{"formula": "HoNiC2", "sg": "Amm2", "xc": "PBE", "ρ_calc [g/cm3]": 8.53, "energy relative to competing phases [meV atom⁻¹]": -33, "DOS(E_F) [per eV per atom]": 0.29}
{"formula": "KNaPdC2", "sg": "No. 11", "xc": "r2SCAN", "net spin moment [μB per atom]": 0.00}
{"formula": "FeNiSi2", "sg": "No. 4", "xc": "r2SCAN", "V/N [Å³ per atom]": 10.8}
{"formula": "Na2HfF6", "sg": "P-62m", "xc": "HSE06", "calculated smallest direct band-gap energy E_g,dir [eV]": 9.89}
{"formula": "Y4AsP2", "sg": "I-42d", "xc": "r2SCAN", "formation energy [eV atom⁻¹]": -1.48}
{"formula": "Fe5Al3O12", "sg": "No. 7", "xc": "r2SCAN", "largest atomic magnetic moment [μB]": 3.78, "magnetisation μ_0M [T]": 0.00, "ferromagnetic stabilization energy relative to the lowest competing magnetic order [meV per magnetic atom]": -145}
{"formula": "BaAlSi", "sg": "No. 187", "xc": "r2SCAN", "incompressibility [GPa]": 52}
{"formula": "TlAuS", "sg": "Pnma", "xc": "r2SCAN+rVV10", "V/N [Å³ per atom]": 25.3}
{"formula": "BeMnF4", "sg": "No. 88", "xc": "r2SCAN", "V/N [Å³ per atom]": 9.8}
{"formula": "NaPSeS2", "sg": "No. 4", "xc": "HSE06", "calculated energy band gap [eV]": 3.41}
{"formula": "MnCr2Se4", "sg": "Fd-3m", "case": "transition: Curie", "xc": "r2SCAN fit to orders, Monte Carlo", "Curie temperature T_C by total-energy mapping [K]": 194}
{"formula": "Na2AlBO4", "sg": "No. 82", "xc": "r2SCAN", "ρ_calc [g/cm3]": 2.99, "energy relative to competing phases [meV atom⁻¹]": 49, "atomization energy per atom [eV atom⁻¹]": 5.49}
{"formula": "BaIr3SnS2", "sg": "R-3m", "xc": "the learned potential PET-MAD, at its own relaxed structure and not DFT's", "MLIP equilibrium volume V_0 [Å³ per atom]": 22.26, "energy of formation from structural optimisation using only a machine-learning force field [eV atom⁻¹]": -0.685, "MLIP hull distance at the MLIP-optimized geometry [meV atom⁻¹]": 228}
{"formula": "manganese nickel nitride (Mn3NiN)", "sg": "No. 129", "xc": "r2SCAN+rVV10", "ρ_calc [g/cm3]": 6.84, "atomization energy per atom [eV atom⁻¹]": 4.44, "DOS(E_F) [per eV per atom]": 0.46}
{"formula": "CsClO4·H2O", "sg": "No. 5", "xc": "r2SCAN+rVV10", "ρ_calc [g/cm3]": 3.24, "energy relative to competing phases [meV atom⁻¹]": 43, "atomization energy per atom [eV atom⁻¹]": 3.20}
{"formula": "barium nickel tantalate (Ba3NiTa2O9)", "sg": "No. 164", "xc": "PBE", "ρ_calc [g/cm3]": 7.81, "energy relative to competing phases [meV atom⁻¹]": 0, "atomization energy per atom [eV atom⁻¹]": 6.37, "measured": "density 8.017 g/cm³ (1:2 ordered hexagonal perovskite, theoretical density from lattice parameters)"}